[r2SCAN+rVV10] Y2GeTe [R3m, No. 160]: calculated band gap with SOC = 0.00 eV
[r²SCAN] LiSbS [P21/m]: calculated band gap with SOC = 0.19 eV
[HSE] SnTiScN [P-3m1, No. 164]: calculated band gap with SOC = 0.00 eV
[r²SCAN] GaZn2Ir4Mg [P4/mmm, No. 123]: calculated band gap with SOC = 0.00 eV
[r²SCAN] GaAu2La8 [C2/m, No. 12]: calculated band gap with SOC = 0.00 eV
[HSE] SFWO [P-1, No. 2]: calculated band gap with SOC = 1.97 eV
[r2SCAN+rVV10] TlSrRb2Sb2 [Pmc21, No. 26]: calculated band gap with SOC = 0.00 eV
[r²SCAN] Rh5TaTi6 [Immm, No. 71]: calculated band gap with SOC = 0.00 eV